r2SCAN gives tetragonal Sc4Rh3Ga (space group P4/mmm) a nearest neighbours (Sc–Rh) of 2.77 Å and a nearest neighbours (Sc–Ga) of 2.88 Å. r2SCAN predicts that cubic AmPdH3 (space group Pm-3m) has a nearest neighbours (Pd–H) of 1.89 Å and a nearest neighbours (Am–H) of 2.68 Å. r2SCAN gives orthorhombic BaBr2·H2O (space group Pnma) a nearest neighbours (O–H) of 0.97 Å, a nearest neighbours (H–Br) of 2.63 Å and a nearest neighbours (Ba–O) of 2.84 Å. r2SCAN predicts that RbNaNiAs2 (space group Cmcm) has a nearest neighbours (Ni–As) of 2.34 Å, a nearest neighbours (Na–Ni) of 2.91 Å and a nearest neighbours (Rb–As) of 3.51 Å.